Computed values

At the r²SCAN+rVV10 level, a surface O atom (bonded to C of the adsorbate; 1.9 Å above the adsorbate-free surface's top heavy atom) beside reacted CF (split into CO (with O from the slab, on Ru) and F (on Ru)) on Ru(0001) with a quarter monolayer of atomic oxygen adsorbed at hcp hollows in a (2×2) arrangement (coverage 0.99 × 10¹⁴ cm⁻²) (remark: other products may be lower) shows a bond length O-C (to the adsorbate) of 1.15 Å.
According to ωB97X-D3(BJ), gaseous RuH(acac)2Cl(CO) (acac: acetylacetonate) (remark: a species has a lower, rearranged form) has a dipole moment of 5.77 D.
At the r2SCAN level, an ordered alloy with C on 1 of 8 As sites in GaAs in F-43m (neutral Ga8As7C cell of symmetry F-43m, in tension along [111], other stresses relaxed) shows a volume change (at 13.1% tensile strain) of 8.9 %, a volume change (at 13.8% tensile strain) of 9.4 %, a volume change (at 14.4% tensile strain) of 10.0 % and a volume change (at 15% tensile strain) of 10.6 %.
At the r²SCAN ΔSCF level, a Ga atom (neighbours O at 1.83, 1.85, 1.94 and 2.15 Å; H at 1.67 Å; nearest metal Ga at 2.90 Å; 1.64 Å from the defect) at an O vacancy holding two H (charge 0; as two H on metals; the missing O was bonded to 4 Ga; nearest metals Ga at 1.6 Å, Ga at 2.1 Å, Ga at 2.3 Å, Ga at 2.3 Å and Ga at 3.2 Å) in amorphous In-Ga-O with In:Ga = 1:2 (remark: not checked against measurements; a learned potential made the glass) shows a core-level Ga 2p binding-energy shift (relative to its element's mean in the defect-free film) of -0.16 eV.
At the rev-vdW-DF2 level, an ordered monolayer of the thiol C11H25NS (R-SH → RS* + ½ H2, R = 11-aminoundecyl) on bare Cu(111) (remark: not checked against measurements; without the metal adatoms that real thiolates bind; a small difference, which magnifies errors) shows a reaction energy per added molecule (on going from 3.64 to 4.55 per nm², negative if favourable) of -2.0 eV and a reaction energy per added molecule (on going from 4.55 to 5.21 per nm², negative if favourable) of -2.0 eV.
At the ωB97M-V//ωB97X-D3(BJ) level, gaseous AlH(CF3)⁻ (anion of: hydrido(trifluoromethyl)aluminium) shows a ground-state spin multiplicity of 1.
According to r²SCAN + defect scattering theory, the C interstitial in Ag in Fm-3m has a residual resistivity in the dilute limit of 9.94 μΩ cm per at.%.
According to PBEsol ΔSCF on r²SCAN+rVV10 geometries, a C atom (in C4H14N3Zr; bonded to 3 H and N; one of 4 alike) of the adsorbed product of the step N-Zr(NMe2)3* + NH3 → N-Zr(NH2)(NMe2)2* + HNMe2 (earlier: Zr(NMe2)4 binds at N-H and loses NMe2 as HNMe2) on (0001) face of beta-Si3N4 bearing 6.0 NH2 and 6.0 NH species per square nanometre (coverage 0.67 × 10¹⁴ cm⁻²) (remark: its lab check passed, but had no case like this; the product may have lower forms) has a core-level C 1s binding energy (from the vacuum level of the adsorbate-free surface, calibrated to one measured line) of 289.20 eV.
According to B2GP-PLYP-D3(BJ)//ωB97X-D3(BJ), the gas-phase dissociative ionization e⁻ + SiMe3(NEt2) → SiMe2(NEt2) + CH3⁺ + 2 e⁻ (remark: not checked against measurements) has a thermochemical threshold energy at 0 K of 13.54 eV.
According to rev-vdW-DF2, the band of the Si-N stretch of N bonded to two C and Si (mixed with the motion of the slab's own bonds; one mode per cell) at the reacting site after the step Hf(NEtMe)4 → Hf(NEtMe)3* + NEtMe* on clean Si(100)-p(2×2) with buckled dimers (1.2 nm² surface cell) (remark: the product may have lower forms) has a mean length of the stretching bonds of 1.757 Å.
At the DD-r²SCAN level, a vacancy on the O sublattice in m-ZrO2 (O site with 3 Zr ligands, mean bond length 2.09 Å, net spin moment 0 μB when the charge is +2 and 1 μB when it is +1) (remark: such values missed their lab check) shows a relaxation energy (charge +2, from the geometry of charge +1) of 1.18 eV, a Huang Rhys factor (charge +2, from the geometry of charge +1) of 30, an effective phonon energy (charge +2, along the +2/+1 configuration coordinate) of 33 meV, a relaxation energy (charge +1, from the geometry of charge +2) of 1.15 eV, a Huang Rhys factor (charge +1, from the geometry of charge +2) of 29 and an effective phonon energy (charge +1, along the +2/+1 configuration coordinate) of 34 meV.
According to r2SCAN, a vacancy on the O sublattice of baddeleyite-type HfO2 (O site, CN = 4, charge state 0) (remark: a lower structure may have been missed; this charge state may not be the stable one) has a distance from the vacant site to Hf (the nearest Hf) of 2.12 Å, a distance from the vacant site to Hf (the 2nd nearest Hf) of 2.14 Å, a distance from the vacant site to Hf (the 3rd to 4th nearest Hf) of 2.23 Å, a distance from the vacant site to O (the 2 nearest O) of 2.50 Å and a distance from the vacant site to O (the 3rd nearest O) of 2.58 Å.
According to r²SCAN with semicore states, a Zn atom (bonded to 4 O at 1.89 to 2.01 Å) in amorphous In-Zn-O with In:Zn = 1:1 (melt-quench model no. 4, without defects) (remark: such values missed their lab check; a learned potential made the glass) has a quadrupole coupling C_Q of ⁶⁷Zn of 25.6 MHz.
According to r2SCAN, an In atom (bonded to 5 O; 2.81 Å from the defect) at an O vacancy holding one H (charge -1; as H on metal; the missing O was bonded to 3 In and 1 Ga; nearest metals Zn at 1.4 Å, In at 1.8 Å, In at 2.3 Å, Ga at 3.0 Å and Ga at 3.5 Å) in low-density amorphous structure of InGaZnO4 at 5.53 grams per cubic centimetre (remark: not checked against measurements; a learned potential made the glass; metals trap two of the electrons, and in HSE06 such forms are almost never as stable as charge +1; includes a lasting rearrangement of the glass; without the cell's charged background, about 0.2 eV higher per unit of positive charge; with the core hole its sign may differ) has an initial-state In 1s binding-energy shift (relative to its element's mean in the defect-free film) of 0.06 eV and an initial-state In 1s binding-energy shift (relative to the same atom without the defect) of -0.06 eV.
According to r²SCAN+rVV10, hexafluorobutadiene adsorbed on bare anatase TiO2(101) (adsorbed as the whole molecule, 0.86 per square nanometre) (remark: at best metastable, as a reacted form is lower in r2SCAN+rVV10) has a shortest bond from adsorbate F to surface Ti of 2.40 Å and a largest change in C-F bond length on adsorption of 0.033 Å.
According to r2SCAN, antipolar orthorhombic Hf0.5Zr0.5O2 (space group Pbca) in which gadolinium and scandium substitute for 6.25% and 6.25% of the cations, respectively, and 3.12% of the oxygen sites are left empty to compensate (0 GPa, Hf14Zr14Gd2Sc2O62 quasirandom supercell, single configuration) (remark: not checked against measurements; the polar phase is strongly distorted) has an energy relative to the polar Pca21 phase of -1.2 meV per formula unit.